Relaxed structures from a DFT study of ZrCp2Cl adsorbed on Al-terminated D023-ZrAl3(110)

They can include metastable forms and reference structures, such as a clean host or a free molecule. Learned potentials proposed many of the starting structures, and made any amorphous part.

A slab (Al110C10ClH10Zr31), relaxed in rev-vdW-DF2 with the first 80 atoms held:
162
Lattice="16.5987 0 0 -7.5872 14.7631 0 0 0 27.5" pbc="T T F"
Al 8.299 0 6
Al 15.389 0.738 6
Al 5.881 1.476 6
Al 12.971 2.215 6
Al 3.462 2.953 6
Al 10.552 3.691 6
Al 1.044 4.429 6
Al 8.134 5.167 6
Al -1.375 5.905 6
Al 5.715 6.643 6
Al -3.794 7.382 6
Al 3.296 8.12 6
Al 10.386 8.858 6
Al 0.878 9.596 6
Al 7.968 10.334 6
Al -1.541 11.072 6
Al 5.549 11.81 6
Al -3.959 12.549 6
Al 3.131 13.287 6
Al -6.378 14.025 6
Al 3.546 0.37 7.417
Zr 10.692 1.2 7.417
Zr 1.07 1.753 7.417
Al 8.216 2.583 7.417
Al -1.292 3.323 7.417
Zr 5.854 4.153 7.417
Zr 12.831 4.705 7.417
Al 3.379 5.535 7.417
Al 10.47 6.275 7.417
Zr 1.017 7.105 7.417
Zr 7.994 7.658 7.417
Al -1.458 8.488 7.417
Al 5.633 9.228 7.417
Zr -3.82 10.058 7.417
Zr 3.157 10.611 7.417
Al 10.303 11.441 7.417
Al 0.796 12.181 7.417
Zr 7.942 13.011 7.417
Zr -1.68 13.563 7.417
Al 5.466 14.393 7.417
Al 8.299 0 8.834
Al 15.389 0.738 8.834
Al 5.881 1.476 8.834
Al 12.971 2.215 8.834
Al 3.462 2.953 8.834
Al 10.552 3.691 8.834
Al 1.044 4.429 8.834
Al 8.134 5.167 8.834
Al -1.375 5.905 8.834
Al 5.715 6.643 8.834
Al -3.794 7.382 8.834
Al 3.296 8.12 8.834
Al 10.386 8.858 8.834
Al 0.878 9.596 8.834
Al 7.968 10.334 8.834
Al -1.541 11.072 8.834
Al 5.549 11.81 8.834
Al -3.959 12.549 8.834
Al 3.131 13.287 8.834
Al -6.378 14.025 8.834
Zr 3.488 0.276 10.25
Al 10.634 1.106 10.25
Al 1.127 1.846 10.25
Zr 8.273 2.676 10.25
Zr -1.349 3.229 10.25
Al 5.797 4.059 10.25
Al 12.889 4.799 10.25
Zr 3.436 5.629 10.25
Zr 10.413 6.182 10.25
Al 0.96 7.012 10.25
Al 8.051 7.752 10.25
Zr -1.401 8.582 10.25
Zr 5.576 9.134 10.25
Al -3.877 9.964 10.25
Al 3.214 10.704 10.25
Zr 10.36 11.534 10.25
Zr 0.738 12.087 10.25
Al 7.885 12.917 10.25
Al -1.623 13.657 10.25
Zr 5.523 14.487 10.25
Al 5.88 1.482 11.583
Al 3.463 2.957 11.649
Al 1.041 4.427 11.574
Al -1.38 5.905 11.58
Al -3.796 7.385 11.581
Al 10.384 8.862 11.582
Al 7.967 10.335 11.587
Al 5.554 11.805 11.583
Al 3.139 13.283 11.578
Al 0.716 14.757 11.57
Al 15.382 0.747 11.725
Al 12.998 2.199 11.72
Al 10.557 3.688 11.695
Al 8.149 5.152 11.708
Al 5.702 6.65 11.699
Al 3.298 8.117 11.684
Al 0.856 9.609 11.715
Al -1.532 11.058 11.713
Al -3.98 12.559 11.72
Al -6.361 14.021 11.728
Zr 10.698 1.173 13.045
Zr 12.85 4.716 13.044
Zr 0.996 7.103 13.036
Zr 3.158 10.619 13.038
Zr -1.671 13.562 13.028
Zr 1.089 1.779 13.065
Zr 5.854 4.13 13.054
Zr 7.992 7.649 13.056
Zr -3.835 10.046 13.051
Zr 7.936 12.992 13.056
Al 5.567 9.118 13.327
Al 3.513 0.327 13.389
Al 8.297 2.671 13.44
Al -1.328 3.252 13.409
Al 3.45 5.68 13.38
Al 10.413 6.174 13.425
Al -1.422 8.565 13.398
Al 10.346 11.513 13.411
Al 0.744 12.093 13.383
Al 5.518 14.46 13.412
Al 5.926 1.378 14.234
Al 1.052 4.453 14.22
Al -1.368 5.913 14.229
Al -3.794 7.38 14.231
Al 10.375 8.839 14.231
Al 7.956 10.312 14.238
Al 5.55 11.795 14.232
Al 3.137 13.264 14.224
Al 0.736 14.727 14.211
Al 3.448 3.035 14.377
Al 10.608 3.665 14.49
Al 0.849 9.615 14.529
Al -1.54 11.072 14.544
Al 15.39 0.744 14.554
Al 12.999 2.199 14.551
Al 8.113 5.175 14.637
Al 5.761 6.614 14.628
Al 3.232 8.164 14.577
Al -3.966 12.568 14.553
Al -6.353 14.022 14.56
Zr 5.886 3.406 16.175
H 5.45 0.18 16.44
H 4.442 9.293 16.647
C 4.285 8.216 16.691
C 5.346 7.233 16.766
C 5.453 1.134 16.966
H 3.262 1.664 16.983
Cl 7.97 4.807 16.965
H 6.384 7.493 16.982
C 3.063 7.558 16.995
H 2.087 8.033 17.074
C 4.719 6.011 17.185
C 4.274 1.885 17.315
C 3.339 6.196 17.275
H 2.596 5.435 17.506
H 5.273 5.154 17.586
H 7.569 1.302 17.728
C 6.542 1.659 17.745
C 4.646 2.834 18.306
C 6.029 2.693 18.573
H 3.979 3.556 18.773
H 6.607 3.3 19.266

A slab (Al110C10ClH10Zr31), relaxed in rev-vdW-DF2 with the first 80 atoms held:
162
Lattice="16.5987 0 0 -7.5872 14.7631 0 0 0 27.5" pbc="T T F"
Al 8.299 0 6
Al 15.389 0.738 6
Al 5.881 1.476 6
Al 12.971 2.215 6
Al 3.462 2.953 6
Al 10.552 3.691 6
Al 1.044 4.429 6
Al 8.134 5.167 6
Al -1.375 5.905 6
Al 5.715 6.643 6
Al -3.794 7.382 6
Al 3.296 8.12 6
Al 10.386 8.858 6
Al 0.878 9.596 6
Al 7.968 10.334 6
Al -1.541 11.072 6
Al 5.549 11.81 6
Al -3.959 12.549 6
Al 3.131 13.287 6
Al -6.378 14.025 6
Al 3.546 0.37 7.417
Zr 10.692 1.2 7.417
Zr 1.07 1.753 7.417
Al 8.216 2.583 7.417
Al -1.292 3.323 7.417
Zr 5.854 4.153 7.417
Zr 12.831 4.705 7.417
Al 3.379 5.535 7.417
Al 10.47 6.275 7.417
Zr 1.017 7.105 7.417
Zr 7.994 7.658 7.417
Al -1.458 8.488 7.417
Al 5.633 9.228 7.417
Zr -3.82 10.058 7.417
Zr 3.157 10.611 7.417
Al 10.303 11.441 7.417
Al 0.796 12.181 7.417
Zr 7.942 13.011 7.417
Zr -1.68 13.563 7.417
Al 5.466 14.393 7.417
Al 8.299 0 8.834
Al 15.389 0.738 8.834
Al 5.881 1.476 8.834
Al 12.971 2.215 8.834
Al 3.462 2.953 8.834
Al 10.552 3.691 8.834
Al 1.044 4.429 8.834
Al 8.134 5.167 8.834
Al -1.375 5.905 8.834
Al 5.715 6.643 8.834
Al -3.794 7.382 8.834
Al 3.296 8.12 8.834
Al 10.386 8.858 8.834
Al 0.878 9.596 8.834
Al 7.968 10.334 8.834
Al -1.541 11.072 8.834
Al 5.549 11.81 8.834
Al -3.959 12.549 8.834
Al 3.131 13.287 8.834
Al -6.378 14.025 8.834
Zr 3.488 0.276 10.25
Al 10.634 1.106 10.25
Al 1.127 1.846 10.25
Zr 8.273 2.676 10.25
Zr -1.349 3.229 10.25
Al 5.797 4.059 10.25
Al 12.889 4.799 10.25
Zr 3.436 5.629 10.25
Zr 10.413 6.182 10.25
Al 0.96 7.012 10.25
Al 8.051 7.752 10.25
Zr -1.401 8.582 10.25
Zr 5.576 9.134 10.25
Al -3.877 9.964 10.25
Al 3.214 10.704 10.25
Zr 10.36 11.534 10.25
Zr 0.738 12.087 10.25
Al 7.885 12.917 10.25
Al -1.623 13.657 10.25
Zr 5.523 14.487 10.25
Al 8.299 0.001 11.583
Al 5.88 1.476 11.583
Al 3.462 2.954 11.579
Al 1.042 4.431 11.572
Al -1.377 5.906 11.581
Al -3.795 7.382 11.582
Al 10.386 8.858 11.584
Al 7.967 10.333 11.576
Al 5.548 11.809 11.572
Al 3.13 13.288 11.582
Al 15.374 0.748 11.72
Al 12.987 2.204 11.72
Al 10.536 3.701 11.721
Al 8.146 5.16 11.711
Al 5.702 6.651 11.705
Al 0.867 9.604 11.715
Al -1.525 11.063 11.723
Al -3.976 12.559 11.723
Al -6.361 14.015 11.721
Al 3.323 8.103 11.759
Zr 10.687 1.187 13.05
Zr 12.841 4.715 13.05
Zr 1.004 7.102 13.039
Zr 3.156 10.622 13.045
Zr 7.934 12.997 13.05
Zr 1.078 1.766 13.05
Zr 5.851 4.157 13.052
Zr 7.986 7.658 13.06
Zr -3.831 10.047 13.052
Zr -1.676 13.579 13.052
Al 3.498 0.295 13.409
Al 8.264 2.656 13.397
Al -1.339 3.243 13.411
Al 3.447 5.671 13.446
Al 10.429 6.201 13.393
Al -1.418 8.566 13.394
Al 5.548 9.107 13.431
Al 10.351 11.52 13.409
Al 0.744 12.108 13.395
Al 5.515 14.473 13.409
Al 8.298 0.003 14.233
Al 5.881 1.49 14.231
Al 3.465 2.96 14.219
Al 1.047 4.434 14.206
Al -1.367 5.909 14.224
Al 12.803 7.381 14.233
Al 10.375 8.853 14.232
Al 7.968 10.332 14.213
Al 5.545 11.81 14.206
Al 3.13 13.279 14.227
Al 10.55 3.693 14.546
Al 8.177 5.145 14.521
Al 0.846 9.614 14.54
Al 15.381 0.743 14.553
Al 12.982 2.208 14.555
Al -1.538 11.071 14.554
Al -3.971 12.557 14.557
Al -6.367 14.02 14.555
Al 5.75 6.608 14.706
Al 3.259 8.156 14.784
H 1.135 6.785 16.434
H 5.989 9.83 16.355
H 2.968 4.817 16.698
H 3.456 10.697 16.706
Cl 6.021 6.196 17.125
C 1.755 6.602 17.308
C 5.402 9.736 17.268
C 4.055 10.167 17.443
C 2.691 5.54 17.464
Zr 4.01 7.664 17.579
C 1.731 7.333 18.525
C 5.844 9.149 18.477
H 6.822 8.706 18.647
H 1.105 8.198 18.73
C 3.218 5.601 18.779
C 3.665 9.819 18.762
H 3.971 4.936 19.195
H 2.701 10.029 19.217
C 2.635 6.713 19.435
C 4.767 9.173 19.399
H 4.793 8.809 20.423
H 2.832 7.028 20.456

A slab (Al110C10ClH10Zr31), relaxed in rev-vdW-DF2 with the first 80 atoms held:
162
Lattice="16.5987 0 0 -7.5872 14.7631 0 0 0 27.5" pbc="T T F"
Al 8.299 0 6
Al 15.389 0.738 6
Al 5.881 1.476 6
Al 12.971 2.215 6
Al 3.462 2.953 6
Al 10.552 3.691 6
Al 1.044 4.429 6
Al 8.134 5.167 6
Al -1.375 5.905 6
Al 5.715 6.643 6
Al -3.794 7.382 6
Al 3.296 8.12 6
Al 10.386 8.858 6
Al 0.878 9.596 6
Al 7.968 10.334 6
Al -1.541 11.072 6
Al 5.549 11.81 6
Al -3.959 12.549 6
Al 3.131 13.287 6
Al -6.378 14.025 6
Al 3.546 0.37 7.417
Zr 10.692 1.2 7.417
Zr 1.07 1.753 7.417
Al 8.216 2.583 7.417
Al -1.292 3.323 7.417
Zr 5.854 4.153 7.417
Zr 12.831 4.705 7.417
Al 3.379 5.535 7.417
Al 10.47 6.275 7.417
Zr 1.017 7.105 7.417
Zr 7.994 7.658 7.417
Al -1.458 8.488 7.417
Al 5.633 9.228 7.417
Zr -3.82 10.058 7.417
Zr 3.157 10.611 7.417
Al 10.303 11.441 7.417
Al 0.796 12.181 7.417
Zr 7.942 13.011 7.417
Zr -1.68 13.563 7.417
Al 5.466 14.393 7.417
Al 8.299 0 8.834
Al 15.389 0.738 8.834
Al 5.881 1.476 8.834
Al 12.971 2.215 8.834
Al 3.462 2.953 8.834
Al 10.552 3.691 8.834
Al 1.044 4.429 8.834
Al 8.134 5.167 8.834
Al -1.375 5.905 8.834
Al 5.715 6.643 8.834
Al -3.794 7.382 8.834
Al 3.296 8.12 8.834
Al 10.386 8.858 8.834
Al 0.878 9.596 8.834
Al 7.968 10.334 8.834
Al -1.541 11.072 8.834
Al 5.549 11.81 8.834
Al -3.959 12.549 8.834
Al 3.131 13.287 8.834
Al -6.378 14.025 8.834
Zr 3.488 0.276 10.25
Al 10.634 1.106 10.25
Al 1.127 1.846 10.25
Zr 8.273 2.676 10.25
Zr -1.349 3.229 10.25
Al 5.797 4.059 10.25
Al 12.889 4.799 10.25
Zr 3.436 5.629 10.25
Zr 10.413 6.182 10.25
Al 0.96 7.012 10.25
Al 8.051 7.752 10.25
Zr -1.401 8.582 10.25
Zr 5.576 9.134 10.25
Al -3.877 9.964 10.25
Al 3.214 10.704 10.25
Zr 10.36 11.534 10.25
Zr 0.738 12.087 10.25
Al 7.885 12.917 10.25
Al -1.623 13.657 10.25
Zr 5.523 14.487 10.25
Al 8.293 -0.001 11.579
Al 5.881 1.468 11.582
Al 3.461 2.948 11.584
Al 1.047 4.429 11.58
Al -1.37 5.904 11.58
Al -3.791 7.386 11.565
Al 10.386 8.864 11.602
Al 7.953 10.337 11.635
Al 5.548 11.808 11.56
Al 3.129 13.287 11.578
Al 15.372 0.74 11.71
Al 12.987 2.205 11.72
Al 10.539 3.699 11.717
Al 8.151 5.157 11.72
Al 5.705 6.649 11.718
Al 3.319 8.104 11.711
Al 0.875 9.594 11.698
Al -1.535 11.069 11.715
Al -3.986 12.56 11.732
Al -6.37 14.017 11.708
Zr 10.679 1.186 13.05
Zr 5.846 4.132 13.049
Zr 12.842 4.725 13.044
Zr 1.024 7.076 13.035
Zr 8.002 7.661 13.042
Zr 3.171 10.619 13.032
Zr 1.066 1.748 13.059
Zr -3.805 10.098 13.113
Al 10.278 11.411 13.127
Zr 7.931 12.993 13.057
Zr -1.71 13.544 13.085
Al 3.478 0.264 13.391
Al 8.263 2.658 13.416
Al -1.336 3.263 13.38
Al 3.429 5.6 13.401
Al 10.426 6.199 13.43
Al -1.379 8.576 13.426
Al 5.595 9.16 13.388
Al 0.737 12.079 13.364
Al 5.515 14.481 13.419
Al 5.876 1.472 14.223
Al 3.458 2.942 14.238
Al 1.048 4.417 14.23
Al -1.365 5.907 14.23
Al -3.76 7.394 14.197
Al 5.517 11.814 14.193
Al 3.119 13.286 14.228
Al 0.701 14.757 14.216
Al 10.398 8.805 14.348
Al 7.921 10.319 14.347
Al 15.379 0.786 14.525
Al 12.978 2.223 14.548
Al 10.551 3.691 14.55
Al 8.139 5.166 14.547
Al 5.708 6.654 14.548
Al 3.318 8.104 14.54
Al 0.919 9.567 14.487
Al -6.4 14.014 14.558
Al -1.484 11.021 14.674
Al -4.061 12.529 14.762
Zr 9.924 11.48 16.017
H -1.437 13.987 16.475
H 7.365 13.348 16.572
Cl 10.612 9.049 16.682
C -1.861 13.02 16.732
H -0.064 11.697 16.752
C -1.151 11.78 16.758
C -3.188 12.776 17.14
C -2.068 10.775 17.229
C 8.137 12.868 17.167
H -3.932 13.549 17.329
H -6.892 14.462 17.335
H -1.829 9.726 17.398
C -3.301 11.387 17.463
C 9.386 13.44 17.532
H 7.231 10.871 17.618
C 8.07 11.557 17.706
H -4.187 10.876 17.83
C 10.092 12.481 18.313
C 9.276 11.325 18.426
H -5.532 12.623 18.772
H 9.53 10.416 18.963

A slab (Al110C10ClH10Zr31), relaxed in rev-vdW-DF2 with the first 80 atoms held:
162
Lattice="16.5987 0 0 -7.5872 14.7631 0 0 0 27.5" pbc="T T F"
Al 8.299 0 6
Al 15.389 0.738 6
Al 5.881 1.476 6
Al 12.971 2.215 6
Al 3.462 2.953 6
Al 10.552 3.691 6
Al 1.044 4.429 6
Al 8.134 5.167 6
Al -1.375 5.905 6
Al 5.715 6.643 6
Al -3.794 7.382 6
Al 3.296 8.12 6
Al 10.386 8.858 6
Al 0.878 9.596 6
Al 7.968 10.334 6
Al -1.541 11.072 6
Al 5.549 11.81 6
Al -3.959 12.549 6
Al 3.131 13.287 6
Al -6.378 14.025 6
Al 3.546 0.37 7.417
Zr 10.692 1.2 7.417
Zr 1.07 1.753 7.417
Al 8.216 2.583 7.417
Al -1.292 3.323 7.417
Zr 5.854 4.153 7.417
Zr 12.831 4.705 7.417
Al 3.379 5.535 7.417
Al 10.47 6.275 7.417
Zr 1.017 7.105 7.417
Zr 7.994 7.658 7.417
Al -1.458 8.488 7.417
Al 5.633 9.228 7.417
Zr -3.82 10.058 7.417
Zr 3.157 10.611 7.417
Al 10.303 11.441 7.417
Al 0.796 12.181 7.417
Zr 7.942 13.011 7.417
Zr -1.68 13.563 7.417
Al 5.466 14.393 7.417
Al 8.299 0 8.834
Al 15.389 0.738 8.834
Al 5.881 1.476 8.834
Al 12.971 2.215 8.834
Al 3.462 2.953 8.834
Al 10.552 3.691 8.834
Al 1.044 4.429 8.834
Al 8.134 5.167 8.834
Al -1.375 5.905 8.834
Al 5.715 6.643 8.834
Al -3.794 7.382 8.834
Al 3.296 8.12 8.834
Al 10.386 8.858 8.834
Al 0.878 9.596 8.834
Al 7.968 10.334 8.834
Al -1.541 11.072 8.834
Al 5.549 11.81 8.834
Al -3.959 12.549 8.834
Al 3.131 13.287 8.834
Al -6.378 14.025 8.834
Zr 3.488 0.276 10.25
Al 10.634 1.106 10.25
Al 1.127 1.846 10.25
Zr 8.273 2.676 10.25
Zr -1.349 3.229 10.25
Al 5.797 4.059 10.25
Al 12.889 4.799 10.25
Zr 3.436 5.629 10.25
Zr 10.413 6.182 10.25
Al 0.96 7.012 10.25
Al 8.051 7.752 10.25
Zr -1.401 8.582 10.25
Zr 5.576 9.134 10.25
Al -3.877 9.964 10.25
Al 3.214 10.704 10.25
Zr 10.36 11.534 10.25
Zr 0.738 12.087 10.25
Al 7.885 12.917 10.25
Al -1.623 13.657 10.25
Zr 5.523 14.487 10.25
Al 5.88 1.476 11.58
Al 3.463 2.958 11.583
Al 1.043 4.431 11.581
Al -1.378 5.905 11.58
Al -3.791 7.384 11.569
Al 10.386 8.859 11.576
Al 7.963 10.33 11.583
Al 5.547 11.81 11.581
Al 3.129 13.289 11.58
Al 0.711 14.759 11.572
Al 15.369 0.75 11.721
Al 12.986 2.205 11.72
Al 10.534 3.701 11.72
Al 8.148 5.157 11.72
Al 5.698 6.653 11.72
Al 3.314 8.109 11.722
Al 0.873 9.598 11.699
Al -3.967 12.553 11.705
Al -6.373 14.022 11.7
Al -1.519 11.057 11.751
Zr 10.684 1.189 13.05
Zr 1.076 1.773 13.048
Zr 12.836 4.715 13.049
Zr -3.834 10.052 13.044
Zr 7.926 12.995 13.048
Zr -1.682 13.576 13.045
Zr 5.847 4.145 13.052
Zr 1.008 7.09 13.052
Zr 7.996 7.666 13.051
Zr 3.165 10.624 13.051
Al 8.264 2.664 13.408
Al -1.341 3.247 13.404
Al 3.423 5.61 13.408
Al 10.417 6.192 13.41
Al -1.412 8.585 13.354
Al 5.585 9.153 13.408
Al 0.728 12.092 13.352
Al 5.509 14.47 13.404
Al 3.486 0.264 13.454
Al 10.37 11.543 13.458
Al 8.294 0.001 14.206
Al 5.874 1.475 14.217
Al 3.463 2.949 14.23
Al 1.043 4.429 14.234
Al -1.383 5.904 14.224
Al 12.8 7.38 14.2
Al 10.38 8.861 14.21
Al 7.97 10.334 14.229
Al 5.548 11.81 14.233
Al 3.125 13.292 14.225
Al 0.901 9.581 14.523
Al -6.433 14.059 14.501
Al 15.365 0.752 14.553
Al 12.978 2.209 14.554
Al 10.541 3.695 14.555
Al 8.143 5.159 14.555
Al 5.701 6.651 14.555
Al 3.308 8.112 14.56
Al -1.494 11.038 14.68
Al -3.934 12.536 14.668
H 0.66 12.533 16.308
H -1.732 8.38 16.404
H -4.269 9.293 16.56
H -1.309 14.327 16.746
Cl -4.216 12.726 17.085
C 0.068 12.628 17.216
C -2.184 8.876 17.261
C -3.532 9.325 17.359
Zr -2.081 11.369 17.515
C -0.943 13.598 17.465
C 0.204 11.838 18.389
C -1.552 9.15 18.503
H 0.904 11.016 18.521
C -3.734 9.851 18.66
H -0.522 8.912 18.757
C -1.411 13.42 18.793
H -4.657 10.288 19.032
H -2.196 13.999 19.274
C -2.511 9.753 19.368
C -0.705 12.334 19.366
H -2.346 10.055 20.398
H -0.824 11.958 20.378
